Calculations on magnesium lanthanum platinum phosphide (MgLaPt2P2) (P-3m1, No. 164) with PET-OMat-S (machine-learned potential) yield an elastic constant C44 of 17.70 GPa, a Poisson's ratio νH in the Hill approximation of 0.395, a polycrystalline longitudinal sound velocity of 3.911 km s⁻¹, a vt (polycrystal) of 1.633 km s⁻¹ and an elastic Debye temperature θD of 206.0 K.
With PET-OMAD-S (machine-learned potential), we obtain for calcium cadmium oxide (CaCdO2) (R-3m, No. 166) an elastic constant C44 of 48.85 GPa, a Poisson's ratio νH in the Hill approximation of 0.305, a polycrystalline longitudinal sound velocity of 5.801 km s⁻¹, a vt (polycrystal) of 3.075 km s⁻¹ and an elastic Debye temperature θD of 433.3 K.
With MACE-MPA-0 (machine-learned potential), we obtain for FeCo2In4 intermetallic (I4/mmm, No. 139) an elastic constant C44 of 57.59 GPa, a Poisson's ratio νH in the Hill approximation of 0.297, a polycrystalline longitudinal sound velocity of 4.223 km s⁻¹, a vt (polycrystal) of 2.271 km s⁻¹ and an elastic Debye temperature θD of 290.9 K.
With SevenNet-0 (machine-learned potential), we obtain for ZnHfO3 (R-3) an elastic constant C44 of 24.22 GPa, a Poisson's ratio νH in the Hill approximation of 0.402, a polycrystalline longitudinal sound velocity of 4.936 km s⁻¹, a vt (polycrystal) of 2.003 km s⁻¹ and an elastic Debye temperature θD of 296.0 K.
Calculations on IrPdGe4 (P4/mmm) with MACE-MPA-0 (machine-learned potential) yield an elastic constant C44 of 16.75 GPa, a Poisson's ratio νH in the Hill approximation of 0.435, a polycrystalline longitudinal sound velocity of 3.882 km s⁻¹, a vt (polycrystal) of 1.316 km s⁻¹ and an elastic Debye temperature θD of 169.7 K.
Calculations on BaNi2Cu3 intermetallic (P6/mmm, No. 191) with PET-OMat-S (machine-learned potential) yield an elastic constant C44 of 50.11 GPa, a Poisson's ratio νH in the Hill approximation of 0.323, a polycrystalline longitudinal sound velocity of 4.171 km s⁻¹, a vt (polycrystal) of 2.135 km s⁻¹ and an elastic Debye temperature θD of 282.1 K.
Calculations on hafnium indium gallium nitride (Hf4InGaN2) (P-6m2, No. 187) with SevenNet-0 (machine-learned potential) yield an elastic constant C44 of 43.93 GPa, a Poisson's ratio νH in the Hill approximation of 0.351, a polycrystalline longitudinal sound velocity of 4.226 km s⁻¹, a vt (polycrystal) of 2.024 km s⁻¹ and an elastic Debye temperature θD of 266.8 K.
Calculations on iron gold fluoride (FeAuF6) (R-3, No. 148) with GGA-PBEsol yield an elastic constant C44 of 20.95 GPa, a largest atomic spin magnetic moment of 3.463 μB, a Poisson's ratio νH in the Hill approximation of 0.145, a polycrystalline longitudinal sound velocity of 2.616 km s⁻¹, a vt (polycrystal) of 1.686 km s⁻¹ and an elastic Debye temperature θD of 224.8 K.